Simulation summary

Crystal & Case & Theory & Remark & ²⁹Si HFC Axx (principal value of smallest magnitude) [MHz] & Middle principal silicon-29 HFC value by magnitude [MHz] & Silicon-29 hyperfine interaction along the principal axis of strongest coupling [MHz] \\
\hline
4H-SiC & silicon-site beryllium, 4H polytype, charge -1, spin 1/2, on the hexagonal site of Si, about Cs symmetry, nucleus: Si with 4 C at 1.85 to 1.90 Å, 1.85 Å from the atom with the most spin, mean of 2 alike & HSE & the isotropic part lacks core polarization & 25.8 & 27.0 & 28.8 \\